DFT results

compound  case  theory  remark  standard deviation over sites of the transition level above valence band (0/-1) [eV]  standard deviation over sites of the transition level above valence band (0/-2) [eV]
amorphous SiO2  Ba on Si's site  HSE06 hybrid DFT  this method failed its lab check; a learned potential made the glass; HSE06 spreads holes too much in silica  0.45  0.33